Calculated properties

Calculations on a nanosheet of Na2HfI6 (space group R-3, no. 148) (1L) with mBEEF yield a theoretical band gap of 2.87 eV.